Pt4Ag in C2/m, (001) surface, 6.0 Å film | PET-OMAD-S (machine-learned potential) | surface energy per unit area: 2.00 J/m^2
triclinic Ti$_2$CrTa$_3$C$_6$ in P$\bar{1}$, nitrogen-for-carbon substitution (next to 2 Cr, 3 Ta and 1 Ti), 1 in 12 | r2SCAN | density of states N(E) averaged over approximately E$_F$ ± 0.4 eV: 0.276 states/eV per atom | spin polarization near E$_F$: -0.30 % | net μ$_{spin}$ per cell: 4.409 μ_B | highest spin moment of any atom: 2.367 μ_B
trigonal TiNi$_2$Si$_6$ in P$\bar{3}$m1, (10$\bar{1}$0) slab, 9.6 Å film | r2SCAN | mean distance to the closest neighbouring atom: 2.312 angstrom | slab thickness between the outermost nuclei: 8.495 angstrom | minimum distance between any two atoms: 2.204 angstrom
tetragonal Sc$_5$SiTe$_4$ in I4/m | HSE06 | density of states N(E) averaged over approximately E$_F$ ± 0.4 eV: 0.419 states/eV per atom
tetragonal Sc$_2$InAlC in P4/mmm | WC | density of states N(E) averaged over approximately E$_F$ ± 0.4 eV: 0.277 states/eV per atom
tetragonal CsMg$_2$Zn$_2$As$_3$ in P$\bar{4}$m2, strontium-for-cesium substitution, 1 in 4 | HSE06 | calculated largest eigenvalue gap in the neighborhood of the Fermi level: 1.368 eV | calculated gap between the highest occupied and lowest unoccupied levels: 0.000 eV
hexagonal Sc$_3$Rh$_2$In$_3$ in P$\bar{6}$2m, ruthenium-for-rhodium substitution, 1 in 6 | rev-vdW-DF2 (remark: doubtful: it includes the strain energy of another functional's geometry) | substitution energy E$_{sub}$: 1.06 eV
hexagonal Mg$_4$Ir$_2$GeSi in P$\bar{6}$m2 | PBEsol | lowest optical phonon frequency at Γ (imaginary shown as negative): 79.97 1/cm
trigonal ordered NbSe$_{0.25}$S$_{1.75}$ in P3m1 | r2SCAN-L | density of states N(E) averaged over approximately E$_F$ ± 0.4 eV: 0.544 states/eV per atom
cubic PtPdCu$_2$ in Fm$\bar{3}$m, (110) slab, 10.5 Å film | HSE06 (remark: doubtful: it includes the strain energy of another functional's geometry) | surface energy per unit area: 1.52 J/m^2
monoclinic Zr$_2$CoNi in P2$_1$/m, (010) slab, 8.0 Å film | PBEsol+DMFT | maximum dynamically screened moment of a d shell in the paramagnetic state: 0.184 μ_B | largest equal-time local magnetic moment of any d shell: 1.439 μ_B | quasiparticle mass renormalisation: 1.138
tetragonal Ni$_2$ZnAl$_2$ in P4/mbm, neutral aluminum-on-nickel antisite defect, 30-atom cell, from the pure elements | LDA (remark: doubtful: it includes the strain energy of another functional's geometry) | energy of formation: 1.68 eV